Computed values

Crystal	Symmetry	System	Functional	Remark	Result
clean (0001)-oriented α-Al2O3 surface	-	Cl atom (in Cl5W; bonded to W, and to Al of the surface; Cl-W 2.87 Å, Cl-surface Al 2.23 Å) of reacted WCl6 (split into Cl5OW (with O from the slab, on Al) and Cl (on Al)), θ = 0.73 nm⁻²	r2SCAN ΔSCF on r2SCAN+rVV10 geometries	not checked against measurements; other products may be lower	ΔBE(Cl 2p3/2) vs. Cl bonded to W in WCl6(g) -1.84 eV; ΔBE_initial(Cl 2p3/2) vs. Cl bonded to W in WCl6(g) -1.71 eV; electronic relaxation part of the chlorine 2p3/2 XPS shift, referenced to Cl attached to W in WCl6 vapour -0.13 eV
Si(100)-2×1 saturated with one NH2 and one H per dimer (NH2 groups aligned on one side of the row)	-	band of the bend of NH bonded to Mo and Si (the lower in wavenumber of 2 such; one mode per cell) at the reacting site after the step N-H* + MoO2Cl2 → N-MoO2Cl* + HCl, cell area 1.2 nm²	PBEsol	not checked against measurements; the product may have lower forms	integrated IR absorption intensity per cell, polarised along the surface normal 0.4 km/mol
AlN	P63mc	interstitial Mg at the threading screw (c-type) dislocation, Burgers vector [0001], line along [0001], lowest core structure found, one defect per 10.0 Å of line	HSE06 on r2SCAN geometries	the same calculation in r2SCAN missed its lab check in Si; the core shifts or is rebuilt, so it depends on the defects' spacing	defect–dislocation interaction energy, attraction counted as positive, Fermi energy 1.8 eV above the valence band edge 4.32 eV; defect–dislocation interaction energy, attraction counted as positive, Fermi energy 3.94 eV above the valence band edge 8.47 eV
amorphous SiO2 with 4.1 OH/nm²	-	band of the bend of OH bonded to Si (mixed with the Si-O stretch of OH bonded to Si; the lower in wavenumber of 2 such; one mode per cell) at the reacting site after the step O-H* + SiMe3(NMe2) → O-SiMe2(NMe2)* + CH4, cell area 1.5 nm²	rev-vdW-DF2	not checked against measurements; one small patch, and a learned potential made the glass; the product may have lower forms	integrated IR absorption intensity per cell, polarised along the surface normal 8.2 km/mol
reconstructed bare monoclinic HfO2(001) with O then replaced by 2 Cl at 2.8 per nm²	-	recoil ejection of HfCl from the surface, outward-normal kick to the whole HfCl group incl. shared ligands, 4 Hf-O, 1 Hf-Cl and 1 Cl-Hf bonds to the surface, Hf 3.39 Å below the highest atom, 1.06 nm² cell, 0 K	r2SCAN	-	average Bader charge on the bonded Cl neighbours prior to recoil -0.67 e; average Bader charge on the bonded Hf neighbours prior to recoil 2.56 e; average Bader charge on the bonded O neighbours prior to recoil -1.27 e
a-Ga2O3	-	O atom (bonded to 3 Ga; to 4 Ga without the defect; 2.88 Å from the defect) at interstitial H (charge -1; as H on metal; nearest metals Ga at 1.5 Å, Ga at 2.5 Å, Ga at 2.8 Å, Ga at 3.2 Å and Ga at 3.4 Å)	r2SCAN	such values missed their lab check; a learned potential made the glass; usually not the lowest form at this charge	¹⁷O quadrupole coupling C_Q (eQV_zz/h) 4.91 MHz; quadrupolar asymmetry 0.37
a-GaZnO (Ga:Zn = 2:1)	-	Zn atom (bonded to 4 O; 3.88 Å from the defect) at an O vacancy (charge 0; the missing O was bonded to 3 Ga; nearest metals Ga at 1.6 Å, Ga at 1.7 Å, Zn at 3.4 Å, Zn at 3.4 Å and Ga at 3.5 Å)	r2SCAN	not checked against measurements; a learned potential made the glass; includes a lasting rearrangement of the glass; with the core hole its sign may differ	Zn 1s binding energy shift without final-state effects, relative to the Zn average in the defect-free film 0.76 eV; Zn 1s binding energy shift in the initial-state approximation, relative to the same atom without the defect 0.57 eV
Cl substituting for Si at the coincidence interface of tetragonal MoSi2(110) with bcc Ta(110)	-	one solute atom per 1.06 nm², matched at 3:7 surface cells, rotated by 24.7°, Ta strained by 1.4% and -3.1%	RPBE	the same calculation in r2SCAN missed its lab check; an idealized interface, with no sites tried inside the Ta; the conductor would break within itself first	free-surface minus interface segregation energy per solute atom (Rice-Wang, negative = embrittling), with the solute on the MoSi2 fracture surface -3.59 eV
a-InGaO (In:Ga = 1:2)	-	O atom (bonded to 1 In and 3 Ga; to 1 In and 2 Ga without the defect; 2.50 Å from the defect) at an O vacancy holding one H (charge +1; as H on metal; the missing O was bonded to 3 Ga; nearest metals Ga at 1.7 Å, Ga at 1.9 Å, Ga at 2.2 Å, In at 3.2 Å and Ga at 3.7 Å)	r2SCAN	not checked against measurements; a learned potential made the glass; includes a lasting rearrangement of the glass; without the cell's charged background, about 0.2 eV higher per unit of positive charge; with the core hole its sign may differ	O 1s binding energy shift without final-state effects, relative to the O average in the defect-free film 0.07 eV; O 1s binding energy shift in the initial-state approximation, relative to the same atom without the defect -0.14 eV
m-ZrO2	-	point defect Tc_Zr, overall spin moment 2 μB when the defect charge is +1, 3 μB when it is 0	HSE06	the host also self-traps holes; from an extrapolated curve; such barriers missed their lab check, and real ones can be far lower	classical barrier for hole capture at charge state 0 (configuration-coordinate diagram) 0.15 eV
restructured form of amorphous InGaZnO4 with OH, subsequently with OH swapped for F at 3.4/nm²	-	recoil ejection of InF from the surface, collective outward surface-normal kick of InF, 4 In-O and 1 In-F substrate bonds, In 1.99 Å below the highest atom, 1.16 nm² cell, 0 K	PBEsol on r2SCAN geometries	not checked against measurements; a learned potential made the glass	unrelaxed removal energy of neutral InF (all atoms fixed) 7.72 eV
bare TiO2-terminated tetragonal SrTiO3(001) after adsorption of 0.8 HBr per nm²	-	1.21 nm² surface cell	HSE06//r2SCAN+rVV10	-	ΔV_vac relative to the unmodified surface, referenced to the bulk-like potential in the slab interior 0.70 eV
bond-breaking step RhF6* → RhF5* + fluorine adatom on rhodium (111) with a preadsorbed CO density of 7.9 nm⁻²	-	surface cell area 1.01 nm²	optB88-vdW//rev-vdW-DF2	the same calculation in rev-vdW-DF2 missed its lab check on clean surfaces' barriers; it binds differently on the clean surface	TS energy shift, covered minus clean surface, gas-referenced 1.20 eV
zinc-blende Si0.5Ge0.5	-	point defect Mn_i, an ordered alloy, charge 0, spin 3/2, about C3v symmetry, nucleus: Si with 4 Ge at 2.40 Å, 9.91 Å from the atom with the most spin, mean of 3 alike	PBEsol on HSE06 geometries	the ground state is unsure; the isotropic part lacks core polarization	A_iso(²⁹Si) 2.85 MHz; anisotropic HF interaction constant b for ²⁹Si (defined by A∥ = a + 2b) 0.13 MHz
a-GaZnO (Ga:Zn = 1:1)	-	O atom (bonded to 2 Ga and 1 Zn at 1.84 to 1.98 Å), defect-free quenched configuration #6	HSE06 on r2SCAN geometries	such values missed their lab check; a learned potential made the glass	¹⁷O quadrupole coupling C_Q (eQV_zz/h) 5.36 MHz
a-In–Ga–Zn–O with cation ratio In:Ga:Zn = 1:4:1	-	Ga atom (bonded to 4 O at 1.83 to 1.86 Å), defect-free quenched configuration #6	HSE06 on r2SCAN geometries	such values missed their lab check; a learned potential made the glass	⁷¹Ga C_Q 6.2 MHz
adsorbate-free CuO(111)	-	reaction Cu(Me2amd)2* + 2 H* (on O) → Cu vacancy holding 2 H + Cu(Me2amd)2(g) (Me2amd = N,N'-dimethylacetamidinate) at a top Cu atom (originally bonded to 3 O), 1.39 nm² surface cell	rev-vdW-DF2//r2SCAN+rVV10	not checked against measurements; a state may be metastable; another spin state is close in energy; crowded by its periodic images; its electronic state is in doubt; r2SCAN+rVV10 distorts this crystal's cell	E_des of the etch product 2.77 eV
(0001) face of 4H-SiC fully covered with OH, one on each surface Si atom	-	ordered monolayer of the aminosilane C15H35NOSi (O-H* + R-SiMe2(NMe2) → O-SiMe2R* + HNMe2, R = 11-hydroxyundecyl)	rev-vdW-DF2	this kind of calculation missed its lab check; on the hexagonally stacked one of this polytype's two terraces; at one density or more, the reference surface relaxed to a lower form	energetically most favorable coverage on a per-molecule basis (out of 2.04, 2.44 and 3.05) 2.04 molecules/nm²
O vacancy with added H near the amorphous La2O3/amorphous SiO2 interface	-	in the amorphous La2O3, 0.5 Å away from interface 1	HISS	one site in one model; not checked against measurements	energy required to remove the H atom to a free neutral atom at fixed defect charge +1 3.96 eV; energy gain on capture of a free H atom (positive if bound), Fermi level at the centre of the a-La2O3 gap 3.92 eV
SiH3SiH2 adsorbed on Si-terminated TaSi2(10-12) precovered with 9.2 Cl per nm²	-	surface cell area 1.53 nm²	optB88-vdW//rev-vdW-DF2	the same calculation in rev-vdW-DF2 missed its lab check on clean surfaces; the surface itself rearranges; the layer rearranges into a higher form than its reference, and a lower one may exist; the layer has a lower arrangement that the search missed; may include a further rebuilding of the surface; the layer is metastable; the clean surface was searched harder than the layer	adsorption energy difference from the bare surface (positive if weaker) 1.59 eV
alpha-GaN	-	B_Ga–Fe_Ga complex, lowest formation energy configuration for each q	DD-r2SCAN	not checked against measurements	lowest principal value of the force dipole tensor at defect charge q = -1, Fermi level at the top of the valence band (positive when it dilates the crystal) -15.9 eV; intermediate principal value of the elastic dipole tensor (positive = expansive) for charge state -1, Fermi level at the VBM -11.8 eV; largest principal elastic dipole component, q = -1, Fermi level referenced to and set at the VBM (positive sign for lattice dilation) -11.5 eV
a Mo vacancy near the interface of amorphous HfO2 on monolayer MoS2	-	3.0 Å into the monolayer MoS2 from interface 1, at a site bonded to 6 S	HSE06+D3(BJ)	one site in one model; the carrier is trapped on other atoms nearby; this method missed its lab check	isotropic hyperfine coupling constant A_iso of the 95Mo nucleus with the most spin density, charge state +3 33.0 MHz
4H-SiC(11-20) surface covered with nitrided SiO2	-	added C atom (bonded to 1 O at 1.41 Å, 2 N at 1.53 to 1.55 Å and 1 C at 1.58 Å; 0.9 Å into the 4H-SiC from the interface) at C on Si's site (charge 0; 0.9 Å into the 4H-SiC from the interface) in a stack	HSE06 ΔSCF	atoms' shifts narrowly missed their lab check; one small model of the interface	EB(C 1s) − ⟨EB⟩(C 1s inside defect-free 4H-SiC) 6.10 eV
a-In–Ga–Zn–O with cation ratio In:Ga:Zn = 3:1:2	-	O atom (bonded to 2 In and 2 Ga; 3.44 Å from the defect) at an O vacancy with one H 2.0 Å away (charge -1; as H on metal; the missing O was bonded to 3 In; the metals nearest to the vacant site are In at 1.7 Å, In at 1.7 Å, In at 2.2 Å, Ga at 3.6 Å and Ga at 3.6 Å)	HSE06 on r2SCAN geometries	such values missed their lab check; a learned potential made the glass; metals trap two of the electrons, and in HSE06 such forms are almost never as stable as charge +1	¹⁷O quadrupole coupling C_Q (eQV_zz/h) -2.87 MHz
bare W(110)	-	N atom (in C8H24N4Ta; bonded to 2 C and Ta) of reacted Ta(NMe2)5 (split into C8H24N4Ta (on W) and C2H6N (on W)), coverage 0.88 per nm²	PBEsol ΔSCF on r2SCAN+rVV10 geometries	not checked against measurements; other products may be lower; the hole is probably overscreened in this small cell; a charge-transfer final state, so the main line may lie higher	core-level N 1s binding-energy shift (relative to N bonded to 2 C and Ta in gaseous Ta(NMe2)5, a mean over 5 such atoms, after adding the adsorbate-free surface's work function) 0.10 eV
the gas-phase ligand exchange Cu(acac)2 + SiCl4 → Cu(acac)Cl + SiCl3OC(CH3)(CHC(CH3)(O))	-	acac: acetylacetonate	PBE0-D3(BJ)//ωB97X-D3(BJ)	not checked against measurements	doublet-path TS enthalpy at 298 K, elementary step 1 of 2, from separated reactants 43.3 kJ/mol
wet-chemical scission of the organosilicate low-k model compound Si(OSiH3)(CH3)2–OSiH3 at its Si–O bond by F⁻ plus NH4⁺ in aqueous medium	-	3 additional explicit water molecules, 1 M preassociated etchant, associative pathway	ωB97M-V/SMD//B3LYP-D4	this method missed its lab check	effective activation Gibbs energy at 25 °C (maximum rise above the lowest preceding minimum, reactants included) 78.0 kJ/mol; log10 of the reaction rate per bond in 1/s from the Eyring equation at 25 °C with the preassociated etchant complex at 1 M -0.9
amorphous In-Ga oxide (In:Ga = 1:5)	-	O atom (bonded to 1 In and 2 Ga at 1.84 to 2.16 Å), defect-free, quenched sample 4	HSE06 on r2SCAN geometries	such values missed their lab check; a learned potential made the glass	¹⁷O quadrupole coupling C_Q (eQV_zz/h) 6.14 MHz
amorphous In-Ga-Zn oxide (In:Ga:Zn = 1:3:2)	-	O atom (bonded to 2 In, 1 Ga and 1 Zn; 2.82 Å from the defect) at interstitial H (charge +1; as a hydroxyl; nearest metals Zn at 2.3 Å, In at 2.6 Å, Ga at 2.8 Å, Zn at 2.9 Å and Ga at 2.9 Å)	HSE06 on r2SCAN geometries	such values missed their lab check; a learned potential made the glass; includes a lasting rearrangement of the glass	¹⁷O quadrupole coupling C_Q (eQV_zz/h) 3.17 MHz
first transition state in the aqueous cleavage of the Si-N bond of Si(OSiH3)(NH2)2-NHSiH3 (a cluster model of silicon oxynitride) by HO2⁻ (keeping its O-O bond)	-	3 further explicit waters, etchant at 1 mol/L, associative path; at this point: Si-O forms	B3LYP-D4/C-PCM	-	interatomic distance r(Si-N) for the bond to the departing group 1.718 Å; magnitude of the imaginary frequency ν‡ 108 cm^-1; internuclear distance of the nascent Si–O bond 2.499 Å; angle θ between the incipient bond and the bond to the leaving group (LG) 81 °
bare GaAs (110) substrate	-	Cl atom (bonded to Ti, and to Ga of the surface; one of 2 alike) of intact adsorbed TiCl4, θ = 0.74 nm⁻²	r2SCAN on r2SCAN+rVV10 geometries	-	Bader effective charge of chlorine in the ground state -0.62 e; Bader charge on core-ionised Cl, counting the hole's positive charge 0.01 e; Bader electron gain ΔN of the adsorbate in response to core ionization (overestimates the transferred charge) 0.31
hafnon (HfSiO4)	-	point defect Pt_Hf, using elemental reference phases for the atomic chemical potentials	r2SCAN with HSE06 band edges	not checked against measurements	defect formation energy E^f for a mid-gap Fermi level 12.44 eV; thermodynamically stable charge state at EF = E_VBM + Eg/2 -1 e